DFT results

wurtzite AlN (P63mc), Si on Al's site next to Y on Al's site, charge 0, spin 1/2, about C1 symmetry, nucleus: Al with 4 N at 1.86 to 1.96 Å, 2.97 Å from the atom with the most spin / PBEsol on HSE06 geometries (remark: the isotropic part lacks core polarization) / isotropic ²⁷Al hyperfine coupling a 17.0 MHz / axial ²⁷Al hyperfine coupling b (A∥ = a + 2b) 5.91 MHz
Ga monomer on bare TiN(100) / RPBE (remark: the same calculation in r2SCAN+rVV10 missed its lab check on barriers; the program warned about an electronic state) / hopping diffusion barrier in the easiest direction 0.272 eV